optB88-vdW//rev-vdW-DF2 gives the reaction HfHCpCl2* → HfHCl2* + (Cp)* on Hf/N-terminated HfN(100) (remark: this method puts whole depositions too far uphill) a Δ_rE for separately adsorbed species of 0.68 eV.

r²SCAN+rVV10 on rev-vdW-DF2 geometries predicts that an ordered monolayer of the thiol C11H22S (R-SH → RS* + ½ H2, R = undec-10-enyl) on clean TiN(100) (4.48 × 10¹⁴ molecules/cm², 2 per cell) (remark: not checked against measurements) has a per-molecule reaction energy ΔE_r (from the uncoated surface and gaseous reactant, ΔE_r < 0 favorable) of -2.15 eV and a work function of the bare surface of 2.78 eV.

DFT (PBEsol) gives Co/Cu(100) (single Co adatom, 0.25 ML N) (remark: the same calculation in r2SCAN+rVV10 missed its lab check on metal adatoms; the adatom is metastable, as it's lower once it enters or rearranges the surface; the added element's arrangement is assumed) an adatom adsorption energy, E_ads = E(slab+atom) − E(slab) − E(atom) of -3.963 eV.

r2SCAN meta-GGA predicts that Cr_Ti in rutile TiO2 (net spin moment: 0 μB for charge +2, 1 μB for charge +1) (remark: a lower electronic state was found; depends on the cell's size; from an extrapolated curve; such barriers missed their lab check, and real ones can be far lower) has a classical electron capture barrier at charge +2 from the configuration coordinate diagram of 0.35 eV.

optB86b-vdW on r²SCAN geometries gives Be_Si in IrSi [Pnma] (rich limits from the elemental reference phases or the onset of spontaneous vacancy formation, neglecting secondary compound phases) (remark: not checked against measurements) a dissolution energy of Be from bulk Be (Ir-rich) of -0.15 eV and a dissolution energy of Be from bulk Be (Si-rich) of 1.14 eV.

HSE06 hybrid DFT predicts that Ta_Hf in ZrHfO4 [Pc] (polar orthorhombic phase, Hf and Zr in alternate (001) planes, charge 0, spin 1/2, about C1 symmetry, nucleus: Hf with 7 O at 2.03 to 2.27 Å, 3.77 Å from the atom with the most spin) has a site spin magnetisation (Voronoi-cell integration) of 0.005 electrons and a d contribution to the site's PAW-sphere spin magnetisation of 0.004 electrons.

PBEsol ΔSCF on r²SCAN+rVV10 geometries gives a Cl atom (bonded to Cl, and to Ga of the surface) of intact adsorbed Cl2 on pristine GaN(10-10) (surface coverage 1.01 nm⁻²) (remark: its lab check passed, but had no case like this; at best metastable, as a reacted form is lower; less sure, as electrons probably drifted into a level that the hole pulls down) an E_B(Cl 2p3/2) (adsorbate-free surface E_vac = 0, calibrated to one experimental line) of 204.71 eV.

PBE0-D3(BJ)/SMD//B3LYP-D4 with no outer waters gives the reduction half-reaction of [Sn(C6H4O2)(OH)4]²⁻ in aqueous solution, [Sn(C6H4O2)(OH)4]²⁻ + 2 H⁺ + 2 e⁻ → [Sn(C6H4O2)(OH)2]²⁻ + 2 H2O (ligand, in any protonation state: catecholate) (remark: the same calculation in ωB97M-V/SMD missed its lab check; the method's mean absolute error on like measurements is 0.38 V) a standard-state reduction potential referenced to SHE of -0.05 V.

HSE06-D3(BJ)//r²SCAN+rVV10 predicts that the etch step *AsH2 + *AsH → *As + AsH3(g) (AsH3 forming from AsH2 and a neighbouring AsH; once the site has reacted with 3 HF) on clean GaAs(110) (cell area 1.35 nm²) (remark: not checked against measurements; other bonds change too; the initial surface may have a lower form; the reference surface relaxed to a lower form) has a reaction energy (to the separated products, at the best site found) of 1.29 eV.

r2SCAN meta-GGA gives an O atom (bonded to 3 Ga; 3.39 Å from the defect) at interstitial H (charge -1; as a hydroxyl; nearest metals Ga at 2.4 Å, Ga at 2.5 Å, Ga at 2.7 Å, Ga at 2.7 Å and Ga at 2.8 Å) in amorphous Ga2O3 (remark: such values missed their lab check; a learned potential made the glass; metals trap two of the electrons) a ¹⁷O QCC (C_Q) of 3.98 MHz and a quadrupolar asymmetry parameter η_Q of 0.08.

HSE06 hybrid DFT gives fluorine interstitial (F_i) in a-In-Ga-Zn-O with In:Ga:Zn = 1:4:1 (site-averaged value) (remark: a learned potential made the glass; not checked against measurements; a lower hop is often missed; one hop doesn't show how mobile it is) a lowest energy barrier for one F jump between sites at charge state -1 of 1.11 eV.

LAK on r²SCAN geometries gives an O atom (neighbours Zn at 1.91 Å (which has 4 O), Zn at 1.92 Å (4 O), Zn at 1.95 Å (4 O), Zn at 2.49 Å (5 O); 2.72 Å from the defect) at interstitial H (charge -1; as H on metal; nearest metals Zn at 1.6 Å, Zn at 1.9 Å, Zn at 2.1 Å, Zn at 3.0 Å and Zn at 3.1 Å) in amorphous In-Zn oxide (In:Zn = 1:5) (remark: such values missed their lab check; a learned potential made the glass; usually not the lowest form at this charge) a ¹⁷O QCC (C_Q) of -3.66 MHz and a quadrupolar asymmetry parameter η_Q of 0.67.